Simulation summary

* orthorhombic V2Cr2Mn in No. 63: DFT-r2SCAN volume 12.9 Å³/atom